DFT results

Al2Ga5InN2P6 (space group #8) | GGA-PBEsol | energy of mixing from Ga3AlNP3 and In3AlNP3 in the R3m structure: 24.28 meV/atom